DFT results

crystal  symmetry  functional  CBM effective mass [m_0]
BeCl4GaK  P2_1/m, #11  r2SCAN+rVV10  1.70
monoammonium phosphate  I-42d, #122  r2SCAN meta-GGA  0.52
SrScAsO  Pmc21  r2SCAN meta-GGA  1.50
Cl6LuNaRb2  Fm-3m, #225  r2SCAN+rVV10  0.59
AgGeHfO5  C2/c, #15  r2SCAN meta-GGA  13.00
Ba4Ru2WO12  R3m  r2SCAN meta-GGA  3.10
As2BaO8Ru  P-3, #147  r2SCAN meta-GGA  6.60
Cs3F6Gd  I4/m, #87  r2SCAN meta-GGA  0.53